Calculated properties

Within ωB97M-V/SMD//B3LYP-D4 with no outer waters, [Hf(C2H5O2)(OH)(H2O)6]²⁺(aq) (dodecahedral, singlet, ligand bound by 1 alcohol O, protonated at alcohol O; ligand, in any protonation state: ethylene glycol) is found to have an intrinsic atomic orbital charge on Hf of 1.72 e, an intrinsic atomic orbital charge on the ethylene glycol ligand of -0.28 e, a mean intrinsic atomic orbital charge per water ligand of 0.17 e, an intrinsic atomic orbital charge on the hydroxide ligand of -0.48 e and an intrinsic atomic orbital charge on the most positive H of 0.443 e.

[Hf(C6H5O)(OH)3(H2O)2] (solvent: water) (distorted octahedral, singlet, ligand bound by 1 phenolic O; ligand, in any protonation state: phenolate) was studied in ωB97M-V/SMD//B3LYP-D4 with no outer waters, where its intrinsic atomic orbital charge on Hf equals 1.69 e, its intrinsic atomic orbital charge on the phenolate ligand equals -0.56 e, its mean intrinsic atomic orbital charge per water ligand equals 0.17 e, its mean intrinsic atomic orbital charge per hydroxide ligand equals -0.49 e and its intrinsic atomic orbital charge on the most positive H equals 0.437 e.